## methylated amorphous SiO2 with 2.8 Si-CH3/nm² and 1.4 OH/nm² (model of SiOCH), 1-octanethiol adsorbed, 2.90 nm² cell, gas at 10 Pa
transition-state theory on optB88-vdW//r2SCAN+rVV10 results
remark: not checked against measurements; one patch of a glass that a learned potential made; the slab may have a lower form
log10 of the equilibrium fractional coverage by the intact molecule, ignoring reactions (250 °C): -4.6